We ran r²SCAN+rVV10//rev-vdW-DF2 on the dissociation of adsorbed SiH$_{3}$SiH$_{2}$ into adsorbed SiH$_{3}$ and SiH$_{2}$ on the Ru/Si-terminated (110) surface of CsCl-structured RuSi bearing 8.2 Si atoms per nm² (simulation cell of 0.97 nm² in the surface plane) (remark: the same calculation in rev-vdW-DF2 missed its lab check on clean surfaces' barriers; the clean surface's value is doubtful) and found that its energy of the transition state less that on the clean surface, both relative to the gas is 0.85 eV. We ran rev-vdW-DF2 on the dissociation of adsorbed CH$_{3}$OH into adsorbed CH$_{3}$O and H on the Rh(111) surface precovered with 1.9 MeCp ligands per nm² (simulation cell of 1.57 nm² in the surface plane) (remark: this method missed its lab check on clean surfaces' barriers; it binds differently on the clean surface; the clean surface's cell may differ in width) and found that its energy of the transition state less that on the clean surface, both relative to the gas is -0.06 eV. We ran RPBE//rev-vdW-DF2 on the reaction Ir(MeCp)(chd)* → Ir(MeCp)* + chd* on Ir(111) precovered with 5.6 NH per nm² (1.61 nm² cell, chd: 1,3-cyclohexadiene) (remark: the layer has a lower arrangement that the search missed; the search may have missed a lower arrangement of the layer; a lower path, on which other bonds change too, may exist; the clean surface's value is doubtful; DFT didn't follow the whole path; it binds differently on the clean surface) and found that its energy of the transition state less that on the clean surface, both relative to the gas is 0.53 eV. We ran RPBE//rev-vdW-DF2 on the elementary step (CH$_{3}$)$_{3}$CNH$_{2}$* → CH$_{3}$C(CH$_{2}$)(CH$_{3}$)NH$_{2}$* + H* on the Ru(0001) surface precovered by 3.1 Me-amd nm⁻² (1.59 nm² cell, Me-amd: N,N'-dimethylacetamidinate) (remark: it binds differently on the clean surface; the clean surface's cell may differ in width) and found that its energy of the transition state less that on the clean surface, both relative to the gas is 2.97 eV. We ran RPBE//rev-vdW-DF2 on the elementary step Ta(CH$_{3}$)$_{3}$Cl$_{2}$* → Ta(CH$_{2}$)(CH$_{3}$)$_{2}$Cl$_{2}$* + H* on the Si termination of TaSi$_{2}$(10$\bar{1}$2) at 6.5 nm⁻² I precoverage (simulation cell of 1.53 nm² in the surface plane) (remark: the surface itself rearranges; the layer rearranges into a higher form than its reference, and a lower one may exist; the search may have missed a lower arrangement of the layer; it binds differently on the clean surface) and found that its energy of the transition state less that on the clean surface, both relative to the gas is 2.52 eV. When the reaction Si$_{3}$H$_{8}$* → SiH$_{3}$SiHSiH$_{3}$* + H* on Si-terminated IrSi(011) (axes b < a < c) precovered with 8.9 Cl per nm² (simulation cell of 1.57 nm² in the surface plane) is calculated with rev-vdW-DF2 (remark: this method missed its lab check on clean surfaces' barriers; it binds differently on the clean surface; the clean surface's value is doubtful), the energy of the transition state less that on the clean surface, both relative to the gas is 0.85 eV. When the reaction SiHCl$_{3}$* → SiHCl$_{2}$* + Cl* on Si-terminated tetragonal MoSi$_{2}$(112) precovered with 8.1 CO per nm² (simulation cell of 1.24 nm² in the surface plane) is calculated with rev-vdW-DF2 (remark: this method missed its lab check on clean surfaces' barriers; the layer has a lower arrangement that the search missed; the barrier may be too high, as the path starts above the reactants' lowest state; the surface itself rearranges; counts from the reactant's rearranged layer; the top may be too high, as its layer is in a higher form than the reactant's; may include a further rebuilding of the surface; a lower path, on which other bonds change too, may exist; it binds differently on the clean surface), the energy of the transition state less that on the clean surface, both relative to the gas is 1.04 eV. When CH$_{3}$CH$_{2}$OH(ads) → CH$_{3}$CH$_{2}$O(ads) + H(ads) on Mo(110) at a C$_{6}$H$_{6}$ precoverage of 1.7 nm⁻² (simulation cell of 1.75 nm² in the surface plane) is calculated with rev-vdW-DF2 (remark: this method missed its lab check on clean surfaces' barriers; the clean surface's cell may differ in width), the energy of the transition state less that on the clean surface, both relative to the gas is 0.05 eV. We ran RPBE//rev-vdW-DF2 on the reaction Ti(CH3CH(CH3)O)4* → Ti(CH3CH(CH3)O)3(CH3C(CH3)O)* + H* on Si-terminated C54-TiSi2(111) precovered with 7.7 Cl per nm² (simulation cell of 1.82 nm² in the surface plane) (remark: the surface itself rearranges; the layer rearranges into a higher form than its reference, and a lower one may exist; may include a further rebuilding of the surface; it binds differently on the clean surface) and found that its energy of the transition state less that on the clean surface, both relative to the gas is 1.41 eV. When the reaction Ru(Me-amd)2(CO)2* → Ru(CH3NC(CH3)NCH2)(Me-amd)(CO)2* + H* on Al-terminated RuAl(100) precovered with 1.9 Me-amd per nm² (1.61 nm² cell, Me-amd: N,N'-dimethylacetamidinate) is calculated with rev-vdW-DF2 (remark: this method missed its lab check on clean surfaces' barriers; it binds differently on the clean surface), the energy of the transition state less that on the clean surface, both relative to the gas is -0.01 eV. When the reaction SiH2Cl2* → SiHCl2* + H* on Si-terminated tetragonal WSi2(112) precovered with 4.0 N(CH3)2 per nm² (1.24 nm² cell) is calculated with optB88-vdW//rev-vdW-DF2 (remark: the same calculation in rev-vdW-DF2 missed its lab check on clean surfaces' barriers; the barrier may be too high, as the path starts above the reactants' lowest state; it binds differently on the clean surface), the energy of the transition state less that on the clean surface, both relative to the gas is 0.67 eV. We ran optB88-vdW//rev-vdW-DF2 on dissociation of adsorbed Si$_{2}$Cl$_{6}$ into SiCl$_{2}$SiCl$_{3}$* and Cl* on Si-terminated Mo$_{3}$Si(110) bearing 3.0 PF$_{3}$ per nm² (simulation cell of 1.35 nm² in the surface plane) (remark: the same calculation in rev-vdW-DF2 missed its lab check on clean surfaces' barriers; the layer rearranges into a higher form than its reference, and a lower one may exist; it binds differently on the clean surface; the clean surface's value is doubtful) and found that its energy of the transition state less that on the clean surface, both relative to the gas is 0.24 eV. We ran RPBE//rev-vdW-DF2 on the reaction SiH3Cl* → SiH2Cl* + H* on Si-terminated NbSi2(10-12) precovered with 5.2 I per nm² (1.53 nm² cell) (remark: the saddle has no imaginary mode on a rigid slab; the layer rearranges into a higher form than its reference, and a lower one may exist; getting through the layer probably has a higher barrier; it binds differently on the clean surface) and found that its energy of the transition state less that on the clean surface, both relative to the gas is 0.73 eV. When the reaction Co(CH2CHCH2)(CO)3* → Co(CH2CHCH2)(CO)2* + CO* on Si-terminated CoSi2(111) precovered with 6.1 Co per nm² (1.49 nm² cell) is calculated with r²SCAN+rVV10//rev-vdW-DF2 (remark: the same calculation in rev-vdW-DF2 missed its lab check on clean surfaces' barriers; the barrier may be far too high, as the path may not begin at the reactant's lowest pose; may include the slab's own magnetism; it binds differently on the clean surface), the energy of the transition state less that on the clean surface, both relative to the gas is -1.68 eV. We ran RPBE//rev-vdW-DF2 on the surface reaction Si$_{3}$H$_{8}$(ads) → SiH$_{3}$SiH$_{2}$SiH$_{2}$(ads) + H(ads) on Co/Si-terminated CoSi(100) initially covered with PF$_{3}$ at 4.3 per nm² (simulation cell of 1.17 nm² in the surface plane) (remark: the clean surface's value is doubtful) and found that its energy of the transition state less that on the clean surface, both relative to the gas is 2.20 eV. When RhCl3* → RhCl2* + Cl* on H-precovered Al/Rh-terminated RhAl(110) (11.9 H/nm²) (in-plane cell area 1.01 nm²) is calculated with RPBE//rev-vdW-DF2, the energy of the transition state less that on the clean surface, both relative to the gas is 0.41 eV. When the reaction PtF$_{4}$* → PtF$_{3}$* + F* on Si-terminated PtSi(011) (axes b < a < c) precovered with 12.7 Pt per nm² (simulation cell of 1.58 nm² in the surface plane) is calculated with RPBE//rev-vdW-DF2 (remark: the layer has a lower arrangement that the search missed; the surface itself rearranges; counts from the reactant's rearranged layer; the top may be too high, as its layer is in a higher form than the reactant's; the layer is metastable; the top lies below the separated reactants or products), the energy of the transition state less that on the clean surface, both relative to the gas is 1.57 eV.